First-principles data

scalar-relativistic r2SCAN gives an isolated pair of neutral Cl and Sc atoms (lowest electronic state found, classical scattering by the repulsive part of the potential, Cl striking Sc at rest, by laboratory energy) (remark: not checked against measurements) a cross-section for nuclear stopping at an energy of 179 eV of 298 eV Å², a cross-section for nuclear stopping at an energy of 537 eV of 521 eV Å², a cross-section for nuclear stopping at an energy of 1789 eV of 802 eV Å² and a cross-section for nuclear stopping at an energy of 5366 eV of 1050 eV Å².

r2SCAN on r2SCAN+rVV10 geometries predicts that an O atom (in ClMoO2; bonded to Mo; one of 2 alike) of the adsorbed product of the step Si-H* + MoO2Cl2 → Si-MoO2Cl* + HCl on H-terminated 4H-SiC(0001) (one H per surface Si) (surface concentration Γ = 1.02 nm⁻²) (remark: the product may have lower forms) has a ground-state partial charge on O from Bader analysis of -0.77 e.

DFT-PBEsol predicts that substitutional Sn (on Ti) at the (011) twin interface in Strukturbericht C54 TiSi2 (areal solute density 0.88 atoms/nm², lattice parameters ordered a < b < c) (remark: not checked against measurements) has a segregation energy at the most favourable site relative to the corresponding bulk TiSi2 site, negative if bound of -0.97 eV.

ωB97M-V//ωB97X-D3(BJ) predicts that the exchange reaction CuCl(g) + Al(C2H5)3(g) → Cu(C2H5)(g) + Al(C2H5)2Cl(g) (remark: not checked against measurements) has a singlet TS enthalpy at 298 K with respect to the isolated reactants (step 2 of 2) of -129.7 kJ/mol.

r2SCAN+rVV10 predicts that a bilayer of α-In2Se3-type Ga2Se3 (fourfold side down) with its upper layer shifted 1/6 of the cell's long diagonal from AbBcA AbBcA stacking (sites lettered from the bottom, anions in capitals, AbBcA BcCaB is at 1/3) (remark: not checked against measurements) has an energy relative to AbBcA BcCaB stacking of 42.12 meV per unit cell, a perpendicular distance between facing atomic planes of neighbouring layers of 3.499 Å and an electrostatic potential of the top vacuum region relative to the bottom one of -2423.2 mV.

ωB97M-V//ωB97X-D3(BJ) predicts that the electron-induced heterolytic cleavage TiF4(NH3) → TiF3(NH3)⁺ + F⁻ in the gas phase (remark: not checked against measurements) has a thermochemical threshold at 0 K of 9.27 eV.

RPBE//r2SCAN+rVV10 gives the ligand transfer F* + AlCl(CH3)2 → CH3* + AlFCl(CH3), which hands CH3 to a top Ga atom (originally bonded to 5 F) on GaF3(01-12) at its fivefold site (2.01 nm² cell) (remark: not checked against measurements) a reactant adsorption energy before reaction (negative means binding) of -1.06 eV, a reaction energy ΔE = E(separated products) − E(separated reactants) of -0.31 eV, a reaction energy before product desorption, relative to the separated reactants of -1.03 eV and a desorption energy (E_des) of the gas-phase product of 0.71 eV.

binary-encounter-Bethe (BEB) theory on Hartree-Fock orbitals with an ωB97M-V threshold predicts that gaseous H2O (name: water) has a total electron-impact ionization cross section at the peak of 2.36 Å².

PBE0-D3(BJ) on r2SCAN+rVV10 geometries gives one NO molecule in SiO2 with an amorphous structure (lowest-energy solute site in one amorphous cell, centred 3.19 Å from the nearest atom of the solute-free host, minimum solute–host separation r(N–O) = 2.97 Å) (remark: not checked against measurements; a learned potential made the glass; the search can miss sites where the gas takes an electron or reacts) an insertion energy (from the gas phase, negative when bound) of -0.29 eV.

PBE0-D3(BJ) gives the gas-phase reaction GeMe → Ge + Me a BDE at 298 K of 250.7 kJ/mol and a ΔrS(298 K, 1 bar) of 107 J/(mol K).

DFT-PBEsol predicts that Ge on Al's site in L12 Al3Sc in Pm-3m (remark: not checked against measurements) has a change in defect formation energy at -1.5% volumetric strain under hydrostatic deformation of -8 meV, a change in defect formation energy at +1.5% volumetric strain under hydrostatic deformation of 6 meV, a change in defect formation energy at -2% biaxial strain in the (001) plane, most favorable orientation of -54 meV, a change in defect formation energy at +2% biaxial strain in the (001) plane, most favorable orientation of -14 meV, a formation enthalpy change with uniaxial loading along [100] to -1% strain, for the preferred defect orientation of -10 meV and a formation enthalpy change with uniaxial loading along [100] to +1% strain, for the preferred defect orientation of -11 meV.

LAK predicts that Hf5NiSn3 in P6_3/mcm (after r2SCAN structural relaxation) has an a-axis ρ₀λ figure of merit in the constant-mean-free-path approximation of 25.5 ×10⁻¹⁶ Ω m², a ρ₀λ product along c (constant mean free path approximation) of 10.0 ×10⁻¹⁶ Ω m² and a ρ×λ figure of merit (constant mean free path, from the isotropic average of the conductivity tensor) of 16.8 ×10⁻¹⁶ Ω m².